Calculated properties

* rubidium potassium magnesium hydride (Rb2KMg3H9) [R-3m, no. 166]: HSE06 calculated smallest direct gap 4.59 eV, bandgap calculated with spin–orbit coupling (SOC) 3.93 eV